Computed values

According to r2SCAN+rVV10//rev-vdW-DF2, the reaction MoO(Cp)* → MoO* + (Cp)* on Mo(111) (remark: this method puts whole depositions too far uphill) has a reaction energy with each species adsorbed separately of 0.06 eV.
According to r2SCAN+rVV10//rev-vdW-DF2, the reaction CN* → C* + N* on Si-terminated IrSi(011) (axes b < a < c) (remark: not checked against measurements) has a reaction energy with each species adsorbed separately of 2.01 eV.
According to rev-vdW-DF2, the reaction Si2H6* + Cl* → SiH3SiH2* + HCl* on Si-terminated TaSi2(10-12) (remark: not checked against measurements; an adsorbate has partly split) has a reaction energy with each species adsorbed separately of 1.00 eV.
At the HSE06-D3(BJ)//r2SCAN+rVV10 with a ωB97M-V cluster correction level, the etch step (*O)3HfF + HF(g) + H2O(g) → (*O)2HfF2···*OH + H2O(g) (HF adding across the Hf-O back bond, with H2O as the proton's relay; Hf in place of the reacting Si atom) on OH-terminated SiO2(101) (α-cristobalite, single silanols, 4.9 OH nm⁻²) (1.63 nm² supercell) (remark: not checked against measurements) shows an overall reaction energy (isolated reactants to isolated products) of -0.98 eV and a reaction energy ΔEr (free reactants to adsorbed products, desorption excluded) of -1.78 eV.
At the r2SCAN on r2SCAN+rVV10 geometries level, the reaction Si-N + NH3 → Si-NH2 + H-N of one molecule with one Si-N bond in non-crystalline Si4O5N2 (attack at Si bearing 3 O and 1 N, one 1.76 Å bond chosen as representative, leaving N attached to 3 Si with its other bonds 111° and 119° from it) (remark: the same calculation in r2SCAN+rVV10 missed its lab check on reaction energies; a learned potential made the glass) shows a ΔrE relative to the infinitely separated molecule and glass, negative if exoergic of 1.83 eV.
At the RPBE//rev-vdW-DF2 level, AlHCl2* → AlCl2* + H* on Rh(111) (remark: this method puts whole depositions too far uphill) shows a reaction energy with each species adsorbed separately of -0.03 eV.
According to r2SCAN+rVV10, the reaction MoOCl4 → MoOCl3* + Cl* (dissociative adsorption) on Ru(0001) clean surface (surface cell area 1.01 nm²) (remark: not checked against measurements; other bonds change too) has a reaction energy relative to the separated reactants of -5.66 eV.
According to ωB97M-V//r2SCAN+rVV10, the reaction O-H* + HfCl4 → O-HfCl3* + HCl at a full inhibitor layer of 2,2,6,6-tetramethyl-3,5-heptanedione (enol) (bound by Hthd + OH* → C11H19O2* + H2O; 1.7 per nm²) on amorphous HfO2 surface with an OH density of 6.7 nm⁻² (1.19 nm² surface unit cell) (remark: not checked against measurements; a surface atom is drawn up, over an unknown barrier; one patch of a glass that a learned potential made) has an overall reaction energy, separated reactants to separated products of 0.69 eV.